Computed values

1. Mg$_{4}$AgIn$_{5}$ in P4/mmm, neutral magnesium vacancy (site 1 of 2), 40-atom simulation cell, with respect to the elemental phases: PET-OMat-S (machine-learned potential) (remark: doubtful: it relaxed to a cell whose proportions differ from the given one's by over 8%) formation energy 0.42 eV
2. Ga2AsSb in P21, neutral Ga vacancy (next to 3 As, 2 Ga and 1 Sb), 32-atom cell: PBEsol mean outward shift of the defect site's first shell of neighbours 0.011 Å, largest shift of a host atom 0.237 Å
3. Li2CaAg2P2 in R-3m, (10-11) surface, 10.9 Å film: PBEsol surface energy 1.10 J/m²
4. zinc-blende titanium carbide in F$\bar{4}$3m, neutral copper at an interstitial site, 54-atom supercell: r²SCAN largest spin moment on one atom 0.038 μB
5. BaCa$_{3}$Ge$_{2}$ (110) surface in Pmc2$_{1}$, 4.3 Å thin film: HSE06 (remark: doubtful: the gap is so narrow that the bands may be crossed or inverted) calculated band gap 0.14 eV
6. Mg$_{6}$Ir$_{2}$Ag (11$\bar{2}$0) surface in P$\bar{3}$m1, 4.5 Å thin film: HSE06 (remark: doubtful: it includes the strain energy of another functional's geometry) surface energy 0.86 J/m²
7. InPd$_{4}$Sb$_{3}$ (010) surface in Imm2, 5.6 Å thin film: r²SCAN+SOC (remark: doubtful: it includes the strain energy of another functional's geometry) surface energy 1.09 J/m²
8. YAl6 in P4/nbm, neutral Y interstitial, 28-atom cell, Al-rich: SevenNet-0 (machine-learned potential) formation energy 0.38 eV
9. PbGeP$_{2}$O$_{8}$ in C2/c, neutral phosphorus on the germanium site, 48-atom simulation cell, with respect to the elemental phases: r²SCAN formation energy 3.06 eV
10. LiBa3Ta2O9 in P-3m1, neutral Ba vacancy (site 1 of 2), 30-atom cell, from the pure elements: LAK (remark: doubtful: it includes the strain energy of another functional's geometry) formation energy 10.17 eV
11. RuPtAl4 in R-3m, (11-20) surface, 6.2 Å film: AM05 calculated band gap 0.00 eV
12. Hf$_{4}$Zr$_{2}$TiN$_{7}$ in R3m: HSE06 formation energy -1.79 eV per atom
13. Al4Hf2ZrC6 in R3m, Si substituting for C (site 2 of 6), 1 in 24: vdW-DF3-opt1 density of states within about 0.4 eV of the Fermi level 0.134 states/eV per atom
14. Ta$_{3}$WCr$_{8}$ in P3m1, vanadium atom occupying a chromium lattice site (site 2 of 4), 1/24 substitution: r²SCAN+SOC density of states within about 0.4 eV of the Fermi level 0.981 states/eV per atom
15. CaF2 in Fm-3m, Zn substituting for Ca, 1 in 8: r²SCAN+rVV10 substitution energy 5.64 eV
16. V$_{2}$Mo$_{2}$S$_{4}$TeSe$_{3}$ in Pm: rev-vdW-DF2 density 5.614 g/cm³, mean distance to the nearest neighbour 2.442 Å, lattice constant a 5.657 Å, lattice constant b 3.271 Å, lattice constant c 12.71 Å, β of the conventional cell 98.48 °